Formula & Symmetry & Functional & Result \\
\hline
Ta2Mo & Fmmm, no. 69 & PET-MAD-S 1.6 (machine-learned potential) & bulk modulus B0 152 GPa \\
CoAgAl2 & P4/mmm, no. 123 & DFT-PBEsol & mean atomic volume 13.6 Å^3/atom \\